First-principles data

freestanding ZnO thin film with (11-20) orientation and 10 cation layers derived from the wurtzite structure (P63mc), with 2 H2O taken up on each face per 29 Å² cell by r2SCAN on r2SCAN+rVV10 geometries (remark: not checked against measurements) => energy relative to the bulk wurtzite (P63mc) phase and free H2O at 0 K -41.6 meV per cation
θ-tantalum nitride, carbon substitutional on nitrogen by DFT (r2SCAN) (remark: a doubtful electronic state; not checked against measurements) => lowest principal value of the elastic dipole (positive if it expands the crystal) 1.8 eV, middle principal value of the elastic dipole (positive if it expands the crystal) 4.3 eV, highest principal value of the elastic dipole (positive if it expands the crystal) 4.3 eV